DFT results

When [Al(H₂O)₆]³⁺(aq) + C₅HF₆O₂⁻(aq) ⇌ [Al(C₅HF₆O₂)(H₂O)₄]²⁺(aq) + 2 H₂O (ligand, in any protonation state: hexafluoroacetylacetonate) is calculated with LC-ωPBE-D3(BJ)/SMD//B3LYP-D4 with no outer waters (remark: the same calculation in ωB97M-V/SMD missed its lab check; the method's mean absolute error on like measurements is 8.8 log units), the binding constant expressed as log10 K at 25 °C is 10.5.